Sn4GeSeTe4 [R3m], on the lattice of Pb4GeSeTe4 by PW91 → directionally averaged hole effective mass (harmonic mean) 0.141 m_e
In3Ga2AlP6 [Cm] by r²SCAN → directionally averaged hole effective mass (harmonic mean) 0.236 m_e
Sn5MgO6 [P4mm, no. 99] by PBE+D3(BJ) → directionally averaged hole effective mass (harmonic mean) 1.300 m_e
ordered Sn0.25Ge0.5Si0.25O2 [C2/m, no. 12], (001)-plane biaxial strain: -3% by r2SCAN+D3(BJ) → directionally averaged hole effective mass (harmonic mean) 1.549 m_e
ordered Ge0.5Si2.5N4 [Pm, no. 6] by LDA → directionally averaged hole effective mass (harmonic mean) 1.066 m_e
β-BiI [C2/m, no. 12], uniaxial [100] strain of +0.5% by r2SCAN+D3(BJ) → directionally averaged hole effective mass (harmonic mean) 0.684 m_e
ZrMoO5 [Pm] by GGA-PBEsol → directionally averaged hole effective mass (harmonic mean) 1.893 m_e
ordered InSe0.5S0.5, two-dimensional crystal by r2SCAN+D3(BJ) (remark: doubtful) → directionally averaged hole effective mass (harmonic mean) 8.389 m_e
BAl2N3 [P6_3mc, no. 186] by GGA-PBE → directionally averaged hole effective mass (harmonic mean) 0.763 m_e
Ge3Hf3N8 [P-6, no. 174], (0001) plane strained biaxially by -3%, remaining dimensions unchanged by GGA-PBE → directionally averaged hole effective mass (harmonic mean) 1.428 m_e, strain energy 25.55 meV per atom, mean in-plane stress (negative in compression) -8.405 GPa
ordered Sb2S1.5Te1.5, two-dimensional crystal by GGA-PBE (remark: doubtful) → directionally averaged hole effective mass (harmonic mean) 0.417 m_e
GeBi3SbTe7 [P3m1, no. 156] by GLLB-SC → directionally averaged hole effective mass (harmonic mean) 0.176 m_e